First-principles data

Crystal & Symmetry & Method & Remark & Magnetic moment [μB/atom] \\
\hline
In₂Mg₃Se₆ & P3̄m1 & r²SCAN & - & 0.00 \\
MoNb₃S₈ & Pm & optB86b-vdW & - & 0.00 \\
Co₄GeMn₃ & I4/mmm & r²SCAN & - & 1.63 \\
Pd4Ag3 & Immm & revTPSS & - & 0.00 \\
Sc2RhIn & Fm-3m & r2SCAN+rVV10 & - & 0.00 \\
K2NiF4-type Ba₂O₄Zr & - & r2SCAN0 & - & 0.00 \\
La2PtCu3 & Fmmm & r²SCAN & - & 0.00 \\
CaHgSn & P6₃mc & r²SCAN & - & 0.00 \\
O₃SbSc & R3m & r²SCAN & - & 0.00 \\
Mg₂N₂Zr & P3̄m1 & optB86b-vdW & - & 0.00 \\
CaO₈Se₂U & P1̄ & HSE06+D3 & - & 0.00 \\
CrIrO₄ & Cmmm & r²SCAN & the magnetic order is undecided & 0.23 \\
LaMg2P2 & P-3m1 & r²SCAN & - & 0.00 \\
Ir₂P₂Tm & P4/nmm & r²SCAN & 4f moments left out & 0.00 \\
S₃Sb₄Se₃ & R3m & HSE06+D3 & - & 0.00 \\
AlB₈Hf₃ & P6/mmm & r²SCAN & - & 0.00 \\
La3ZnN & Pnma & r2SCAN+rVV10 & - & 0.00 \\
Hf₂InN₂Zr & P6₃/mmc & r²SCAN & - & 0.00 \\
Pd₃Zn & I4/mmm & r²SCAN & - & 0.00 \\
rock-salt BiTb & - & r2SCAN+rVV10 & 4f moments left out & 0.00 \\
Se₂Sn & P2₁/c & HSE06+D3 & - & 0.00 \\
MgN₂Ti & P2/c & HSE06 & - & 0.00 \\
full-Heusler Ru₂SiV & - & r²SCAN & the magnetic order is undecided & 0.00 \\
Ge₄Hf₂Zr₃ & P2₁/c & r²SCAN & - & 0.00 \\